Simulation summary

NbIrCo2 [P4/mmm], +1.6% biaxial strain in the (110) plane / DFT (LDA) / average volume per atom: 12.8 Å³ per atom
Zr6WPt [I4/mmm] / PET-MAD-S 1.6 (machine-learned potential) / minimum optical phonon frequency ω$_{min}$ at the Γ point (imaginary modes negative): 88.91 cm-1
monoclinic Ti$_3$CN$_2$ [#8] / DFT-r2SCAN / density: 5.057 g cm⁻³ / mean NN distance: 2.130 Å / lattice constant a: 7.378 Å / b: 2.940 Å / lattice parameter c: 5.770 Å / lattice parameter β (conventional cell): 105.5 °
Ca2SnSe2S2 [Pbam] / HISS / average volume per atom: 24.3 Å³ per atom